Calculated properties

r²SCAN run on K4BaS3 (space group No. 166) finished: total magnetic moment per atom = 0.00 μB/atom
r²SCAN+rVV10 run on Mo3S4 (space group No. 148) finished: total magnetic moment per atom = 0.00 μB/atom
r²SCAN run on NaReSiO6 (space group No. 149) finished: total magnetic moment per atom = 0.00 μB/atom
r²SCAN+U run on Zn4FeScO7 (space group No. 160) finished: total magnetic moment per atom = 0.00 μB/atom
r²SCAN run on CaCd2 (space group No. 191) finished: total magnetic moment per atom = 0.00 μB/atom
GGA-PBE run on CsZnMoF6 (space group No. 74) finished: total magnetic moment per atom = 0.00 μB/atom
r²SCAN+rVV10 run on Rb3Ag3Nb2S8 (space group No. 5) finished: total magnetic moment per atom = 0.00 μB/atom
GGA-PBE run on CsPdCrF6 (space group No. 119) finished: total magnetic moment per atom = 0.00 μB/atom
r²SCAN+U run on Na2Pb4V2O9 (space group No. 5) (remark: the magnetic order is undecided) finished: total magnetic moment per atom = 0.12 μB/atom
r²SCAN+rVV10 run on TcOCl2·2H2O (space group No. 12) (remark: the magnetic order is undecided) finished: total magnetic moment per atom = 0.05 μB/atom
r²SCAN+rVV10 run on CsHgIn2Sb3 (space group No. 131) finished: total magnetic moment per atom = 0.00 μB/atom
GGA-PBE run on ScCoGa5 (space group No. 123) finished: total magnetic moment per atom = 0.00 μB/atom
r²SCAN+U run on NaMn23O48 (space group No. 65) (remark: the magnetic order is undecided) finished: total magnetic moment per atom = 0.01 μB/atom
HSE run on BaTiWN4 (space group No. 82) finished: total magnetic moment per atom = 0.00 μB/atom
r²SCAN run on AgAlF5 (space group No. 15) finished: total magnetic moment per atom = 0.00 μB/atom
GGA-PBE run on CdAl2SiAs4 (space group No. 121) finished: total magnetic moment per atom = 0.00 μB/atom